Computed values

According to r²SCAN+U, Ca2MnTaO6 (#11) has a vib. free energy (50 K) of 63 meV per atom, a vib. free energy (100 K) of 62 meV per atom, a vib. free energy (200 K) of 53 meV per atom, a vib. free energy (298 K) of 36 meV per atom, a vib. free energy (600 K) of -51 meV per atom and a vib. free energy (1000 K) of -223 meV per atom.